Calculated properties

crystal	space group	theory	remark	formation energy [eV/atom]
Y4N3	I4/mmm	DFT-HSE06	doubtful: it includes the strain energy of another functional's geometry	-1.52
YRh2Zn4	P42/mnm	DFT-HSE06	doubtful: it includes the strain energy of another functional's geometry	-0.57
Ba₄CuAgAu₂O₈	I4/mmm, #139	DFT (LDA)	doubtful: it includes the strain energy of another functional's geometry	-1.80
SrSn2Te3	P-3m1	OFR2	doubtful: it includes the strain energy of another functional's geometry	-0.76
Ca2Fe2P2CN	Imma	r2SCAN+rVV10	-	-0.69
LiPrO₂	P2₁/c, #14	DFT-PBEsol	-	-2.81
Ta₃VMn₄Co₈	Pm3̄m, #221	MACE-MPA-0 (machine-learned potential)	-	-0.14
Ti4NbGa3	I4/mcm	DFT-PBEsol	-	-0.45